{"compound": "PdPtGe", "space_group": "P31m", "system": "neutral Pd vacancy, 27-atom cell", "method": "r2SCAN meta-GGA", "DOS within ~0.4 eV of EF [states/eV per atom]": 0.239}
{"compound": "HfSe3", "space_group": "P21/m", "system": "Ru substituting for Se (site 3 of 3), 1 in 24", "method": "rVV10", "DOS within ~0.4 eV of EF [states/eV per atom]": 0.291}
{"compound": "phi-AgIn2", "system": "Y replacing Ag, 25% Y", "method": "r2SCAN+SOC", "DOS within ~0.4 eV of EF [states/eV per atom]": 0.399}
{"compound": "TaPd", "space_group": "P4/nmm", "method": "r2SCAN+SOC", "DOS within ~0.4 eV of EF [states/eV per atom]": 0.562}
{"compound": "V7Al", "space_group": "R-3m", "system": "Tl replacing Al, 1 in 4", "method": "HISS", "remark": "doubtful: the cell isn't fully relaxed", "DOS within ~0.4 eV of EF [states/eV per atom]": 0.695}
{"compound": "Co3NiB4", "space_group": "Pm", "method": "optPBE-vdW", "DOS within ~0.4 eV of EF [states/eV per atom]": 0.414, "ΔH_mix relative to CoB (Pnma) and NiB (Pnma) [meV/atom]": -3.978}
{"compound": "Sc3Si5", "space_group": "P1", "system": "neutral Sc vacancy (10-fold site), 32-atom cell", "method": "HSE06 hybrid DFT", "DOS within ~0.4 eV of EF [states/eV per atom]": 0.280}
{"compound": "Mn2ZnC", "space_group": "P6_3/mmc", "method": "rev-vdW-DF2", "DOS within ~0.4 eV of EF [states/eV per atom]": 0.641, "spin polarization P close to the Fermi level [%]": -7.96, "maximum spin magnetic moment on a single atom [Bohr magnetons]": 2.148}
{"compound": "Mg3Cu8Zn", "space_group": "Cm", "system": "Pt substituting for Cu (site 3 of 4), 1 in 24", "method": "r2SCAN-L", "DOS within ~0.4 eV of EF [states/eV per atom]": 0.366}
{"compound": "Sc3Hf5N8", "space_group": "R-3m", "method": "DFT-LDA", "DOS within ~0.4 eV of EF [states/eV per atom]": 0.258}
{"compound": "hcp Ag", "space_group": "P63/mmc", "system": "Pb substituting for Ag, 1 in 36", "method": "GGA-PBEsol", "DOS within ~0.4 eV of EF [states/eV per atom]": 0.266}
{"compound": "Hf2Zr3C5", "space_group": "C2/m", "system": "B replacing C (next to 4 Hf and 2 Zr), 1 in 15", "method": "GGA-PBEsol", "DOS within ~0.4 eV of EF [states/eV per atom]": 0.177}
{"compound": "Ru2RhCo3Al6", "space_group": "Pm", "method": "HISS", "DOS within ~0.4 eV of EF [states/eV per atom]": 0.162}
{"compound": "HfAuZn4", "space_group": "P6/mmm", "system": "neutral antisite Au on the Hf sublattice, 36-atom cell", "method": "HSEsol", "DOS within ~0.4 eV of EF [states/eV per atom]": 0.285}
{"compound": "rock-salt NbC", "space_group": "Fm-3m", "system": "La substituting for Nb, 1 in 27", "method": "HSE03", "DOS within ~0.4 eV of EF [states/eV per atom]": 0.308}
{"compound": "Sr2PdNi3As4", "space_group": "P-4m2", "system": "Sb replacing As (site 3 of 3), 25% Sb", "method": "GGA-PBEsol", "DOS within ~0.4 eV of EF [states/eV per atom]": 0.580}
{"compound": "Cs2Mo3As3", "space_group": "P-6m2", "system": "Al replacing As (site 2 of 2), 1 in 12", "method": "r2SCAN meta-GGA", "DOS within ~0.4 eV of EF [states/eV per atom]": 0.525}
{"compound": "Fe4Pt", "space_group": "I4/m", "system": "Ga replacing Pt, 1 in 5", "method": "HSE06 hybrid DFT", "DOS within ~0.4 eV of EF [states/eV per atom]": 0.312, "spin polarization P close to the Fermi level [%]": -31.48, "total magnetic moment per cell [Bohr magnetons]": 61.15, "maximum spin magnetic moment on a single atom [Bohr magnetons]": 3.169}
{"compound": "Pt6AuSn", "space_group": "P4/mmm", "system": "Ga substituting for Au, 1 in 4", "method": "HSE06 hybrid DFT", "DOS within ~0.4 eV of EF [states/eV per atom]": 0.660}
{"compound": "ZrCu5Al7", "space_group": "C2", "system": "neutral Cu vacancy (next to 7 Al and 3 Cu), 26-atom cell", "method": "OFR2", "DOS within ~0.4 eV of EF [states/eV per atom]": 0.270}
{"compound": "Nb2Ni2GeSi", "space_group": "P4mm", "system": "neutral Nb vacancy (next to 1 Ge, 4 Nb, 4 Ni and 4 Si), 24-atom cell", "method": "SCAN+rVV10", "DOS within ~0.4 eV of EF [states/eV per atom]": 0.626}
{"compound": "MoPd9Ag2", "space_group": "P4/mmm", "system": "Mg substituting for Ag, 1 in 4", "method": "r2SCAN+SOC", "DOS within ~0.4 eV of EF [states/eV per atom]": 0.882}
{"compound": "Mg3Y3Au2Al", "space_group": "P-62m", "system": "neutral Mg vacancy, 27-atom cell", "method": "WC", "DOS within ~0.4 eV of EF [states/eV per atom]": 0.659}
{"compound": "Ti5Ta3C4", "space_group": "R3m", "system": "Sc replacing Ti (site 1 of 3), 1 in 20", "method": "r2SCAN-L", "DOS within ~0.4 eV of EF [states/eV per atom]": 0.627}
{"compound": "Zr3TiNb2Sn2Pb", "space_group": "Amm2", "method": "r2SCAN meta-GGA", "DOS within ~0.4 eV of EF [states/eV per atom]": 0.874, "ΔH_mix relative to Zr3Ti3Sn2Pb (P-62m) and Zr3Nb3Sn2Pb (P-62m) [meV/atom]": -16.77}
{"compound": "TiMo3S6Se2", "space_group": "Pmm2", "system": "neutral Se vacancy, 48-atom cell", "method": "r2SCAN meta-GGA", "DOS within ~0.4 eV of EF [states/eV per atom]": 0.350}
{"compound": "Y4Zn3In", "space_group": "R-3m", "system": "Hg replacing In, 1 in 4", "method": "r2SCAN meta-GGA", "DOS within ~0.4 eV of EF [states/eV per atom]": 0.708}
{"compound": "La2ScIr4Sb3", "space_group": "C222", "method": "r2SCAN meta-GGA", "DOS within ~0.4 eV of EF [states/eV per atom]": 0.578}
{"compound": "AgCu2TiS4", "space_group": "I-42m", "system": "Cl replacing S, 1 in 16", "method": "r2SCAN+rVV10+SOC", "DOS within ~0.4 eV of EF [states/eV per atom]": 0.595}
{"compound": "Nb2TiSe6", "system": "Cl replacing Se (next to 1 Nb and 2 Ti) in a sheet, 1 in 18", "method": "r2SCAN meta-GGA", "DOS within ~0.4 eV of EF [states/eV per atom]": 0.369}
{"compound": "delta-Pd2Al3", "space_group": "P-3m1", "system": "Ge replacing Pd, 5.56% Ge", "method": "r2SCAN+D3(BJ)-ATM", "DOS within ~0.4 eV of EF [states/eV per atom]": 0.202}
{"compound": "Sr3Au2Rh2Ge4", "space_group": "C2/m", "method": "GGA-PBEsol", "DOS within ~0.4 eV of EF [states/eV per atom]": 0.457}